Computed values

Pb5Sn2S4Se3 (C2), neutral Pb interstitial, 28-atom cell by DFT-PBEsol → maximum change in position of a host atom 0.982 Å